First-principles data

crystal  case  theory  remark  result
bilayer of GaSe-type Ga2SSe (Se-Ga-Ga-S from the bottom) on SnS2 in AbC BccB stacking  sites lettered from the bottom, anions in capitals, strained to a common lattice  optB86b-vdW  not checked against measurements  electrostatic potential step (vacuum above minus below) -143.2 mV; interlayer shear mode of rigid layers 16.3 cm-1; interlayer breathing mode of rigid layers 30.5 cm-1
a bilayer of HfSSe (Se-Hf-S from the bottom) on ZrS2 in AbC CbA stacking  sites lettered from the bottom, anions in capitals, strained to a common lattice  optB86b-vdW  not checked against measurements  electrostatic potential step (vacuum above minus below) 101.5 mV
bilayer of GaSe-type Ga2SSe (S-Ga-Ga-Se from the bottom) midway between AbbA BaaB and AbbA CbbC stacking  sites lettered from the bottom, anions in capitals  rev-vdW-DF2  not checked against measurements  electrostatic potential step (vacuum above minus below) 501.8 mV
monolayer ZrSSe on monolayer PtSe₂, Se-Zr-S from the bottom, in the stacking halfway between AbC AbC and AbC BcA  sites lettered from the bottom, anions in capitals, strained to a common lattice  HSE06-D3(BJ) on r2SCAN+rVV10 geometries  not checked against measurements  electrostatic potential step (vacuum above minus below) 33.6 mV
a bilayer of WSSe (S-W-Se from the bottom) on WSSe (Se-W-S from the bottom) in AbA BcB stacking  at -2% biaxial strain, sites lettered from the bottom, anions in capitals  HSE06-D3(BJ) on r2SCAN+rVV10 geometries  not checked against measurements  electrostatic potential step (vacuum above minus below) -52.2 mV
vertically stacked bilayer of SnSSe over PtSe₂ (SnSSe ordered S-Sn-Se from below) at the midway point between AbC AcB and AbC BaC stacking  sites lettered from the bottom, anions in capitals, strained to a common lattice  optB86b-vdW  not checked against measurements; rough, as the gap is nearly or fully closed  electrostatic potential step (vacuum above minus below) 301.0 mV
bilayer of boron phosphide on MoSSe (S-Mo-Se from the bottom) midway between AbA Bc and AbA Ca stacking  sites lettered from the bottom, anions in capitals, strained to a common lattice  HSE06-D3(BJ) on r2SCAN+rVV10 geometries  not checked against measurements  electrostatic potential step (vacuum above minus below) 897.4 mV
a bilayer of ZrSSe (Se-Zr-S from the bottom) on GaSe in AbbA CbA stacking  sites lettered from the bottom, anions in capitals, strained to a common lattice  rev-vdW-DF2  not checked against measurements  electrostatic potential step (vacuum above minus below) -56.2 mV; interlayer shear mode of rigid layers 17.5 cm-1; interlayer breathing mode of rigid layers 30.3 cm-1
parallel MgBr₂/HfSe₂ bilayer (MgBr₂ on top) halfway between AbC AbC and AbC BcA stacking  sites lettered from the bottom, anions in capitals, strained to a common lattice  rev-vdW-DF2  not checked against measurements  electrostatic potential step (vacuum above minus below) 109.0 mV
bilayer of GaSe-type Ga2SSe (Se-Ga-Ga-S from the bottom) on PtSe2 in AbC BccB stacking  sites lettered from the bottom, anions in capitals, strained to a common lattice  HSE06-D3(BJ) on r2SCAN+rVV10 geometries  not checked against measurements  electrostatic potential step (vacuum above minus below) -128.8 mV
a bilayer of BiTeBr (Te-Bi-Br from the bottom) in AbC CaB stacking  sites lettered from the bottom, anions in capitals  optB86b-vdW  not checked against measurements  electrostatic potential step (vacuum above minus below) -1537.2 mV
a bilayer of H-WSeTe (Se-W-Te from the bottom) in AbA BcB stacking  sites lettered from the bottom, anions in capitals  HSE06-D3(BJ) on r2SCAN+rVV10 geometries  not checked against measurements  electrostatic potential step (vacuum above minus below) 1398.9 mV
parallel bilayer of CdI2-type ZnBr2 on PtSe2 midway between AbC AbC and AbC BcA stacking  sites lettered from the bottom, anions in capitals, strained to a common lattice  rev-vdW-DF2  not checked against measurements  electrostatic potential step (vacuum above minus below) 178.2 mV
bilayer of GaSe-type Ga2SeTe (Te-Ga-Ga-Se from the bottom) on SnSe2 midway between AbC AbbA and AbC BccB stacking  sites lettered from the bottom, anions in capitals, strained to a common lattice  optB86b-vdW  not checked against measurements; rough, as the gap is nearly or fully closed  electrostatic potential step (vacuum above minus below) 111.0 mV
AP-AlSe/PtSe₂ with GaSe-type AlSe above PtSe₂, AbC BaaB stacking  sites lettered from the bottom, anions in capitals, strained to a common lattice  optB86b-vdW  not checked against measurements  electrostatic potential step (vacuum above minus below) 174.2 mV; interlayer shear mode of rigid layers 15.4 cm-1; interlayer breathing mode of rigid layers 27.8 cm-1
SnSSe (Se-Sn-S from the bottom) on SnS₂ bilayer in AbC BcA stacking  sites lettered from the bottom, anions in capitals, strained to a common lattice  rev-vdW-DF2  not checked against measurements  electrostatic potential step (vacuum above minus below) -281.3 mV; interlayer shear mode of rigid layers 14.9 cm-1; interlayer breathing mode of rigid layers 29.8 cm-1
an antiparallel bilayer of GaSe-type InS on SnSe2 midway between AbC AccA and AbC BaaB stacking  sites lettered from the bottom, anions in capitals, strained to a common lattice  rev-vdW-DF2  not checked against measurements  electrostatic potential step (vacuum above minus below) 2.7 mV
a bilayer of ZrSSe (S-Zr-Se from the bottom) on HfSe2 in AbC BaC stacking  sites lettered from the bottom, anions in capitals, strained to a common lattice  HSE06-D3(BJ) on r2SCAN+rVV10 geometries  not checked against measurements  electrostatic potential step (vacuum above minus below) -95.2 mV
ZrS₂ under PtSSe (S-Pt-Se from the bottom), AbC BaC-stacked bilayer  sites lettered from the bottom, anions in capitals, strained to a common lattice  rev-vdW-DF2  not checked against measurements  electrostatic potential step (vacuum above minus below) 514.8 mV; interlayer shear mode of rigid layers 16.5 cm-1; interlayer breathing mode of rigid layers 32.7 cm-1
a bilayer of H-WSTe (Te-W-S from the bottom) on H-WSTe (S-W-Te from the bottom) in AbA BcB stacking  sites lettered from the bottom, anions in capitals  rev-vdW-DF2  not checked against measurements  electrostatic potential step (vacuum above minus below) -19.1 mV; interlayer shear mode of rigid layers 13.7 cm-1; interlayer breathing mode of rigid layers 24.1 cm-1; splitting of the top two valence bands at K 42 meV; mean electrostatic potential at the upper layer's atoms minus the lower's -15.0 mV
a bilayer of ZrSSe (Se-Zr-S from the bottom) on SnSe2 in AbC AbC stacking  sites lettered from the bottom, anions in capitals, strained to a common lattice  rev-vdW-DF2  not checked against measurements  electrostatic potential step (vacuum above minus below) 74.6 mV; interlayer shear mode of rigid layers 17.6 cm-1; interlayer breathing mode of rigid layers 32.1 cm-1
antiparallel bilayer of H-WTe2 on ZrS2 in AbC BaB stacking  sites lettered from the bottom, anions in capitals, strained to a common lattice  optB86b-vdW  not checked against measurements; rough, as the gap is nearly or fully closed  electrostatic potential step (vacuum above minus below) 493.2 mV; interlayer shear mode of rigid layers 10.5 cm-1; interlayer breathing mode of rigid layers 30.8 cm-1
bilayer of GaSe-type Ga2SSe (S-Ga-Ga-Se from the bottom) on H-MoTe2 in AbA AccA stacking  sites lettered from the bottom, anions in capitals, strained to a common lattice  HSE06-D3(BJ) on r2SCAN+rVV10 geometries  not checked against measurements  electrostatic potential step (vacuum above minus below) 243.5 mV
a parallel bilayer of GaSe-type InTe in AbbA BccB stacking  sites lettered from the bottom, anions in capitals  r2SCAN+rVV10  not checked against measurements  electrostatic potential step (vacuum above minus below) -32.8 mV; mean electrostatic potential at the upper layer's atoms minus the lower's -33.7 mV; electron transfer from the lower layer to the upper 1.07 ×10¹² cm⁻²
6-layer WSe₂ with AbA BcB AbA BcB CaC BcB stacking  sites lettered from the bottom, anions in capitals  HSE06-D3(BJ) on r2SCAN+rVV10 geometries  not checked against measurements  electrostatic potential step (vacuum above minus below) -46.5 mV; out-of-plane 2D polarization (positive upward) -0.412 pC/m
a bilayer of PtSSe (Se-Pt-S from the bottom) on PtS2 in AbC AcB stacking  sites lettered from the bottom, anions in capitals, strained to a common lattice  optB86b-vdW  not checked against measurements  electrostatic potential step (vacuum above minus below) -412.4 mV; interlayer shear mode of rigid layers 20.5 cm-1; interlayer breathing mode of rigid layers 29.1 cm-1
a bilayer of GaSe-type GaInS2 (S-Ga-In-S from the bottom) on PtSe2 in AbC BaaB stacking  sites lettered from the bottom, anions in capitals, strained to a common lattice  HSE06-D3(BJ) on r2SCAN+rVV10 geometries  not checked against measurements  electrostatic potential step (vacuum above minus below) -393.0 mV
a bilayer of GaSe-type GaInSe2 (Se-Ga-In-Se from the bottom) in AbbA CbbC stacking  sites lettered from the bottom, anions in capitals  HSE06-D3(BJ) on r2SCAN+rVV10 geometries  not checked against measurements  electrostatic potential step (vacuum above minus below) -503.6 mV
bilayer GaSe (parallel, AbbA BccB stacking)  under a vertical pressure of 2 GPa, sites lettered from the bottom, anions in capitals  optB86b-vdW  not checked against measurements  electrostatic potential step (vacuum above minus below) -40.3 mV; interlayer shear mode of rigid layers 19.7 cm-1; interlayer breathing mode of rigid layers 36.5 cm-1; mean electrostatic potential at the upper layer's atoms minus the lower's -41.6 mV
a bilayer of GaSe-type Ga2SeTe (Se-Ga-Ga-Te from the bottom) on ZrSe2 in AbC BccB stacking  sites lettered from the bottom, anions in capitals, strained to a common lattice  rev-vdW-DF2  not checked against measurements; rough, as the gap is nearly or fully closed  electrostatic potential step (vacuum above minus below) 376.0 mV; interlayer shear mode of rigid layers 10.7 cm-1; interlayer breathing mode of rigid layers 27.0 cm-1
parallel bilayer of GaSe-type GaTe in AbbA BccB stacking  sites lettered from the bottom, anions in capitals  r2SCAN+rVV10  not checked against measurements  electrostatic potential step (vacuum above minus below) -39.4 mV; mean electrostatic potential at the upper layer's atoms minus the lower's -40.9 mV; electron transfer from the lower layer to the upper 1.19 ×10¹² cm⁻²
HfSSe (Se-Hf-S from the bottom) on HfS₂ bilayer in AbC AbC stacking  sites lettered from the bottom, anions in capitals, strained to a common lattice  rev-vdW-DF2  not checked against measurements  electrostatic potential step (vacuum above minus below) -7.3 mV; interlayer shear mode of rigid layers 16.8 cm-1; interlayer breathing mode of rigid layers 31.5 cm-1